{"formula": "Cr2GaN", "sg": "R3m", "xc": "DFT (PBEsol)", "volume [Å³/atom]": 10.7}
{"formula": "TaCu4Al3", "sg": "P4/mmm", "xc": "DFT (PBEsol)", "bulk modulus [GPa]": 151}